Comparing methods with experiment: density

Ni2B (I4/mcm). Calculations give 8.32 g/cm³ with r2SCAN, 8.358 g/cm³ with PBEsol and 8.568 g/cm³ with LDA. Experiment gives 7.9 g/cm³ (298 K), 8.05 g/cm³ (tetragonal, theoretical density from lattice) and 8.03 g/cm³ (X-ray).

ErTi2Ga4 (I4/mmm). Calculations give 7.52 g/cm³ with PBEsol, 7.25 g/cm³ with PBE and 7.37 g/cm³ with r2SCAN. In the lab it is 7.32 g/cm³ (YbMo2Al4 type, X-ray density, powder diffraction).

alpha-Zr(SO4)2. Calculations give 3.69 g/cm³ with r²SCAN+rVV10 and 3.63 g/cm³ with r2SCAN. In the lab it is 3.68 g/cm³ (α, single crystal, X-ray density, X-ray diffraction).

SrAl4 (I4/mmm). Calculations give 2.92 g/cm³ with r2SCAN, 2.897 g/cm³ with PBE and 2.979 g/cm³ with PBEsol. In the lab it is 2.948 g/cm³ (X-ray density).

LiTlHPO3 (C2). Calculations give 5.12 g/cm³ with r²SCAN+rVV10 and 5.14 g/cm³ with HSE06+D3. Experiment gives 4.91 g/cm³ (monoclinic, single crystal).

KAg(CN)2 (P-31c). Calculations give 2.27 g/cm³ with HSE06 and 2.42 g/cm³ with r2SCAN. Measurements give 2.36 g/cm³ (298 K) and 2.364 g/cm³ (trigonal (F5_10)).

hexagonal ReB2 (P63/mmc). Calculations give 12.68 g/cm³ with r2SCAN, 12.62 g/cm³ with rev-vdW-DF2 and 12.79 g/cm³ with PBEsol. In the lab it is 12.7 g/cm³, 12.68 g/cm³ (hexagonal, theoretical density from lattice) and 12.669 g/cm³ (X-ray).

UCo2 (Fd-3m). Calculations give 14.94 g/cm³ with PBEsol and 14.5 g/cm³ with r2SCAN. Measurements give 13.83 g/cm³ (C15).

alabandite (MnS). Calculations give 4.05 g/cm³ with PBE, 4.19 g/cm³ with r2SCAN and 4.1 g/cm³ with HSE06. In the lab it is 4.0546 g/cm³ (alabandite, X-ray).

Sr2RuH6 (Fm-3m). Calculations give 4.402 g/cm³ with PBEsol, 4.23 g/cm³ with PBE and 4.29 g/cm³ with r2SCAN. In the lab it is 4.25 g/cm³ (fluorite-type metal lattice).

hauerite (MnS2) (Pa-3). Calculations give 3.56 g/cm³ with r2SCAN and 3.62 g/cm³ with r²SCAN+rVV10. Experiment gives 3.463 g/cm³ (specific gravity relative to water), 3.46 g/cm³ (hauerite, specific gravity), 3.5 g/cm³ (hauerite, specific gravity of natural mineral) and 3.462 g/cm³ (cubic).

TlDyTe2 (R-3m). Calculations give 7.62 g/cm³ with r²SCAN+rVV10 and 7.43 g/cm³ with r2SCAN. Experiment gives 7.39 g/cm³ (α-NaFeO2 type, X-ray density).